Computed values

Task: estimate the r2SCAN meta-GGA result for Zn6CdMgO8 [Cm, no. 8].
Answer: hole effective mass (harmonic mean over directions) 0.651 m_0 and mixing energy relative to MgZn3O4 and CdZn3O4 in the Pm structure 3.326 meV atom⁻¹

Task: estimate the DFT-LDA result for GaIn4BP3As3 [Cm, no. 8] (remark: doubtful: the gap is so narrow that the bands may be inverted).
Answer: hole effective mass (harmonic mean over directions) 0.054 m_0

Task: estimate the rev-vdW-DF2 result for In3AlSc2N6 [Cm, no. 8] (remark: doubtful).
Answer: hole effective mass (harmonic mean over directions) 1.018 m_0

Q: What does DFT (PBEsol) give for Al2GaInSc2N6 [C2, no. 5]?
A: The hole effective mass (harmonic mean over directions) is 0.546 m_0 and the mixing energy relative to ScInAlN3 and ScGaAlN3 in the Imm2 structure is 8.212 meV atom⁻¹.

Task: estimate the DFT-LDA result for a 2D sheet of MoWTe4 [C2/m, no. 12] (number of layers: 1).
Answer: hole effective mass (harmonic mean over directions) 0.551 m_0

Task: estimate the PBE+D4 result for InGa2P2As [Imm2].
Answer: hole effective mass (harmonic mean over directions) 0.097 m_0

Q: What does DFT-LDA give for SbAsTa2O8 [Pnn2, no. 34]?
A: The hole effective mass (harmonic mean over directions) is 3.354 m_0.

Task: estimate the DFT (PBE) result for GaScY2N4 [C2/m, no. 12].
Answer: hole effective mass (harmonic mean over directions) 0.490 m_0